* HfZrO4 (HZO) [Pmn21, orthorhombic], 2 GPa: DFT-PBE unit-cell parameter a 3.242 angstrom, b lattice parameter 9.737 angstrom, c 4.867 angstrom, D_calc 7.213 g cm⁻³, mean nearest-neighbour (NN) spacing 2.100 angstrom, mean bond length between the Zr site and its 6 nearest neighbours 2.104 angstrom
* AlGaP2 [Cm, monoclinic]: PET-MAD-S 1.6 (machine-learned potential) atomic volume 20 Å3/atom
* AlInN2 [P3m1, trigonal], 3 GPa: DFT-PBE lowest zone-center optical phonon frequency (negative if imaginary) 142.3 cm-1
* InAl3O6 [R3], on the lattice of InGa3O6: DFT (LDA) theoretical bandgap energy 2.9 eV
* Zr2PbBaO6 [Pmm2, orthorhombic], (100) in-plane biaxial strain of +1.5%: DFT-HSE06 theoretical Eg (direct) 4.972 eV
* Na3AsS3 [R3c]: PBE0 theoretical bandgap energy 3.8 eV
* Ga3PAs2 [I-4m2, tetragonal], lattice fixed to that of Al3PAs2: DFT-PBEsol (remark: without LO-TO splitting) highest optical phonon frequency at Γ 342 cm-1
* Li6O2ClBr [P4/mmm, tetragonal], (001) in-plane biaxial strain of -1%: DFT (LDA) strain energy 0.901 meV atom⁻¹, mean in-plane stress (negative in compression) -1.272 GPa
* Ga2InPSb2 [Imm2, orthorhombic], +1.6% uniaxial deformation along [100]: SevenNet-0 (machine-learned potential) strain energy 1.052 meV atom⁻¹, uniaxial normal stress (compression negative) 0.719 GPa
* TiTaRu2 [P4/mmm]: DFT-PBEsol formation energy per atom -0.5 eV/atom
* InAl3N4 [Cm, monoclinic], -0.75% uniaxial deformation along [010]: vdW-DF-C09 theoretical bandgap energy 2.4 eV
* LaBiRu2O6 [R3]: DFT-PBE theoretical bandgap energy 0.0 eV
* TaS2 (tantalum disulfide), free-standing 2D crystal: DFT (LDA) density of states N(E) averaged over approximately EF ± 0.2 eV 0.489 states/eV per atom
* TaScMg2O6 [P4/mmm, tetragonal]: DFT-PBEsol formation energy per atom -2.6 eV/atom
* Sb4Se3SI4 [Pm]: PBE+D3(BJ) unit-cell parameter a 8.587 angstrom, b lattice parameter 4.096 angstrom, c 10.32 angstrom, D_calc 5.779 g cm⁻³, mean nearest-neighbour (NN) spacing 2.792 angstrom, β (conventional cell) 90.40 degrees
* Sc2LaS4I [P4/mmm, tetragonal]: DFT (LDA) ΘD (elastic) 226.5 K
* Li2PbGeS4 [I-4]: DFT-PBEsol formation energy per atom -0.7 eV/atom
* TiGe2O6 [C222]: DFT-PBE (remark: doubtful) theoretical Eg (direct) 3.970 eV
* SnHf3Se8 [P-4]: DFT-PBEsol electron effective mass m* 0.58 m_0
* L11 CuNi, +3% uniaxial deformation along [0001]: DFT-PBEsol theoretical bandgap energy 0.0 eV
* SbTaC2 [P3m1, trigonal]: DFT-r2SCAN density of states N(E) averaged over approximately EF ± 0.2 eV 0.422 states/eV per atom
* Ga6Te3Se2S, sheet, +3% biaxial strain in its plane: DFT-PBE strain energy 11.34 meV atom⁻¹, average in-plane stress (tensile positive) 1.591 N/m
* NiCoFe2B4 [Pm, monoclinic]: DFT-r2SCAN magnetic moment per atom 0.2 Bohr magnetons per atom
* NiCu2 [I4/mmm, tetragonal]: DFT-PBE D_calc 8.924 g cm⁻³, mean nearest-neighbour (NN) spacing 2.517 angstrom, unit-cell parameter a 2.537 angstrom, c 10.74 angstrom, mean bond length between the Cu site and its 12 nearest neighbours 2.541 angstrom